We ran r2SCAN on CsAmNb2O7 (Pmc21) and found that its m_h* along c is 3.0 m0 and its hole effective mass along b is 12 m0.
When SrCaSeS (R3m) is calculated with r²SCAN+rVV10, the basal-plane hole effective mass is 0.78 m0 and the m_h* along c is 1.0 m0.
When CrZnLiF₆ (P3̄1c) is calculated with r²SCAN+U, the basal-plane hole effective mass is 28 m0 and the m_h* along c is 14 m0.
When SnHgF₆ (R3̄) is calculated with r2SCAN, the basal-plane hole effective mass is 4.8 m0 and the m_h* along c is 2.3 m0.
When CrCdRb₂Cl₆ (I4/mmm) is calculated with r²SCAN+U+rVV10, the basal-plane hole effective mass is 1.6 m0 and the m_h* along c is 0.82 m0.
When CrGaSe₃ (Cmc2₁) is calculated with r²SCAN+rVV10, the hole effective mass along b is 0.42 m0, the m_h* along c is 1.3 m0 and the hole effective mass along the a axis is 1.6 m0.
We ran r2SCAN on TlK₅F₈ (I4̄) and found that its basal-plane hole effective mass is 8.5 m0.
When Ca₃Rb₄Br₁₀ (I4/mmm) is calculated with r²SCAN+rVV10, the basal-plane hole effective mass is 3.4 m0 and the m_h* along c is 3.6 m0.
We ran r2SCAN on GeNb2O6 (C2/c) and found that its effective mass of holes at 31° to the bc-plane normal is 0.73 m0, its valence-band hole effective mass at an angle of 31° to c is 3.6 m0 and its hole effective mass along b is 11 m0.
We ran r²SCAN+rVV10 on Ag₂CsBrCl₂ (P2₁/m) and found that its m_h* along c is 1.2 m0 and its hole effective mass along b is 7.5 m0.
When Np₂AcK₃Se₆ (C2/m) is calculated with r²SCAN+rVV10, the hole effective mass along b is 1.4 m0, the effective mass of holes at 3° to the ab-plane normal is 1.5 m0 and the hole effective mass m_h* at 3° from [100] is 5.0 m0.
When ThCuKSe₂S (Cmcm) is calculated with r²SCAN+rVV10, the hole effective mass along the a axis is 1.2 m0, the m_h* along c is 3.4 m0 and the hole effective mass along b is 6.1 m0.
When VK₂Cl₆ (Pnnm) is calculated with r²SCAN+U+rVV10, the m_h* along c is 2.5 m0, the hole effective mass along the a axis is 4.1 m0 and the hole effective mass along b is 5.2 m0.
We ran r²SCAN+rVV10 on C₁₁H₁₉NO (P2₁) and found that its hole effective mass along b is 2.6 m0, its effective mass of holes at 8° to the bc-plane normal is 3.7 m0 and its valence-band hole effective mass at an angle of 8° to c is 8.8 m0.
We ran r²SCAN+rVV10 on K3YPu2Se6 (C2/m) and found that its hole effective mass along b is 40 m0.
When NaK₂SbSe₄ (I4̄2m) is calculated with r²SCAN+rVV10, the basal-plane hole effective mass is 1.6 m0 and the m_h* along c is 1.4 m0.